With r²SCAN, we obtain for Ag21 B1 Cu3 O32 Si7 (No. 146) an E_form of -1.2 eV atom⁻¹.

Calculations on Ca4 Cu1 I12 Na1 Rb2 (No. 12) with r²SCAN+rVV10 yield an E_form of -1.6 eV atom⁻¹.